r2SCAN predicts that LaNi₂SnGe (P4/nmm, no. 129) has a CIE 1976 lightness of 73, a CIELAB a* of 1, a b* (CIELAB color) of 7 and a CIE 1976 a,b chroma of 7.
r2SCAN gives Sr₂Pd₄PtGe₃ (P-4m2, no. 115) a CIE 1976 lightness of 81, a CIELAB a* of -4, a b* (CIELAB color) of 10 and a CIE 1976 a,b chroma of 10.
r2SCAN gives Ga₇Al₃ (P-1, no. 2) a CIE 1976 lightness of 95, a CIELAB a* of 0.00, a b* (CIELAB color) of 0.00 and a CIE 1976 a,b chroma of 0.00.
r2SCAN gives MgHfAu₂ (P4/mmm, no. 123) a CIE 1976 lightness of 79, a CIELAB a* of 3, a b* (CIELAB color) of 11 and a CIE 1976 a,b chroma of 11.